Within r2SCAN, Si3Ge5 (P-43m) is found to have a H_V (empirical estimate) of 9.182 GPa, a polycrystalline P-wave velocity of 6.180 km/s, a polycrystalline shear wave velocity of 3.777 km/s and a θ_D^el of 444.6 K.
Within PBEsol, InGa₂Al₃P₆ (Cm) is found to have a H_V (empirical estimate) of 6.812 GPa, a polycrystalline P-wave velocity of 6.461 km/s, a polycrystalline shear wave velocity of 3.631 km/s and a θ_D^el of 435.5 K.